Simulation summary

When a surface Pt atom (bonded to 9 Pt, and to N of the adsorbate; 0.1 Å above the adsorbate-free surface's top heavy atom; one of 3 alike) beside adsorbed atomic N on adsorbate-free Pt (111) facet (adsorbed at a surface density of 0.94 × 10¹⁴ per cm²) is calculated with r2SCAN+rVV10, the shortest Pt-Pt bond distance is 2.72 Å, the max. Pt-Pt bond distance is 2.94 Å and the surface–adsorbate Pt–N bond length is 1.93 Å.